| formula | space group | method | result |
|---|---|---|---|
| FeAs2O6 | P-31m | r²SCAN+U | free path beyond which half of the heat is carried at 300 K by the Boltzmann equation in r2SCAN+U 42.4 nm; share of the heat-carrying phonons' scattering that is by four-phonon collisions at 300 K by the Boltzmann equation in r2SCAN+U 4.3 % |
| ZnFeSn<sub>2</sub>O<sub>6</sub> | P1, #1 | r²SCAN+U | free path beyond which half of the heat is carried at 300 K by the Boltzmann equation in r2SCAN+U 48.5 nm; share of the heat-carrying phonons' scattering that is by four-phonon collisions at 300 K by the Boltzmann equation in r2SCAN+U 10.3 % |
| BiCrO3 | Pnma | r²SCAN+U | free path beyond which half of the heat is carried at 300 K by the Boltzmann equation in r2SCAN+U 1.6 nm; share of the heat-carrying phonons' scattering that is by four-phonon collisions at 300 K by the Boltzmann equation in r2SCAN+U 36.7 % |
| InMoO<sub>4</sub> | Cmmm, #65 | r²SCAN+U | free path beyond which half of the heat is carried at 300 K by the Boltzmann equation in r2SCAN+U 20.4 nm; share of the heat-carrying phonons' scattering that is by four-phonon collisions at 300 K by the Boltzmann equation in r2SCAN+U 9.3 %; share of the lattice thermal conductivity in r2SCAN+U at 300 K that is left in grains of 50 nm 62.6 % |
| murdochite-type Ni<sub>6</sub>MnO<sub>8</sub> | - | r²SCAN+U | free path beyond which half of the heat is carried at 300 K by the Boltzmann equation in r2SCAN+U 121.8 nm; share of the heat-carrying phonons' scattering that is by four-phonon collisions at 300 K by the Boltzmann equation in r2SCAN+U 4.6 % |
| Ag11V6O26 | P-1 | r²SCAN+U | free path beyond which half of the heat is carried at 300 K by the Boltzmann equation in r2SCAN+U 20.5 nm; share of the heat-carrying phonons' scattering that is by four-phonon collisions at 300 K by the Boltzmann equation in r2SCAN+U 13.6 % |
| MgMo<sub>2</sub>O<sub>4</sub> | Fd-3m, #227 | r²SCAN+U | free path beyond which half of the heat is carried at 300 K by the Boltzmann equation in r2SCAN+U 186.9 nm; share of the heat-carrying phonons' scattering that is by four-phonon collisions at 300 K by the Boltzmann equation in r2SCAN+U 18.9 %; share of the lattice thermal conductivity in r2SCAN+U at 300 K that is left in grains of 50 nm 30.3 % |
| nickel(II) sulfate (NiSO<sub>4</sub>) | Cmcm, #63 | r²SCAN+U | free path beyond which half of the heat is carried at 300 K by the Boltzmann equation in r2SCAN+U 26.9 nm; share of the heat-carrying phonons' scattering that is by four-phonon collisions at 300 K by the Boltzmann equation in r2SCAN+U 7.0 % |
| wolframite-type manganese tungstate | - | r²SCAN+U | free path beyond which half of the heat is carried at 300 K by the Boltzmann equation in r2SCAN+U 20.7 nm; share of the heat-carrying phonons' scattering that is by four-phonon collisions at 300 K by the Boltzmann equation in r2SCAN+U 5.0 % |